DFT-PBE run on TaW5N6 (Pm), +1.6% biaxial strain in the (001) plane, other dimensions held finished: density of states within about 0.4 eV of the Fermi level = 0.495 states/eV per atom, energy relative to the unstrained cell = 12.46 meV/atom, mean in-plane stress, positive in tension = 11.70 GPa
DFT (LDA) run on AsNi6P3Sc (P-6m2) finished: density of states within about 0.4 eV of the Fermi level = 0.563 states/eV per atom
DFT (LDA) run on tungsten molybdenum telluride WMo3Te8 (Pm), P = 4 GPa finished: density of states within about 0.4 eV of the Fermi level = 0.329 states/eV per atom
DFT (r2SCAN) run on Li4CoF7 (F-43m) (remark: doubtful) finished: density of states within about 0.4 eV of the Fermi level = 0.320 states/eV per atom, spin polarisation near the Fermi level = -100 %
optB86b-vdW run on manganese silicide Mn5Si3 (P6_3/mcm), cell parameters taken from Nb5Si3 (remark: doubtful: the average over energy may be far from the value at the Fermi level itself, and can even change the other way) finished: density of states within about 0.4 eV of the Fermi level = 0.761 states/eV per atom
DFT-PBE run on potassium iron selenide KFe2Se3 (Cmcm) (remark: doubtful) finished: density of states within about 0.4 eV of the Fermi level = 0.653 states/eV per atom
DFT-PBE run on molybdenum arsenide MoAs (P6_3/mmc) finished: density of states within about 0.4 eV of the Fermi level = 0.532 states/eV per atom
DFT-PBE run on hafnium tantalum carbide HfTa2C3 (C2/m), +1.5% strain applied along the [010] axis finished: density of states within about 0.4 eV of the Fermi level = 0.284 states/eV per atom, energy relative to the unstrained cell = 3.755 meV/atom, uniaxial stress, positive in tension = 6.988 GPa
DFT-PBEsol run on GeSi2C2Sn (P3m1), +1.6% uniaxial strain along [11-20] finished: density of states within about 0.4 eV of the Fermi level = 0.131 states/eV per atom, energy relative to the unstrained cell = 1.740 meV/atom, uniaxial stress, positive in tension = 2.462 GPa
r²SCAN+D3(BJ) run on As2AlB3N6 (P3m1) finished: density of states within about 0.4 eV of the Fermi level = 0.172 states/eV per atom
DFT (LDA) run on CGe7Si8 (Amm2), +2% strain applied along the [100] axis finished: density of states within about 0.4 eV of the Fermi level = 0.074 states/eV per atom
DFT-PBEsol run on cesium erbium selenide CsErSe4 (P4/nbm), +1.6% strain applied along the [001] axis (remark: not the ground state) finished: density of states within about 0.4 eV of the Fermi level = 0.881 states/eV per atom, spin polarisation near the Fermi level = -80.81 %, largest spin moment on one atom = 2.631 μB, energy relative to the unstrained cell = 1.366 meV/atom, uniaxial stress, positive in tension = 0.866 GPa
DFT (r2SCAN) run on intermetallic AuCu3Sn4 (Pmma) finished: density of states within about 0.4 eV of the Fermi level = 0.323 states/eV per atom
DFT-PBEsol run on spinel LiO4Ti2 (Fd-3m), (001) in-plane biaxial strain of +1.5% finished: density of states within about 0.4 eV of the Fermi level = 0.335 states/eV per atom, energy relative to the unstrained cell = 2.874 meV/atom, mean in-plane stress, positive in tension = 2.844 GPa
DFT (LDA) run on intermetallic TaW3 (R-3m) finished: density of states within about 0.4 eV of the Fermi level = 1.048 states/eV per atom
DFT (r2SCAN) run on CuZnO2 (P3m1), +2.25% shear strain between [1-100] and [0001] finished: density of states within about 0.4 eV of the Fermi level = 0.683 states/eV per atom, energy relative to the unstrained cell = 0.413 meV/atom, shear stress = 0.508 GPa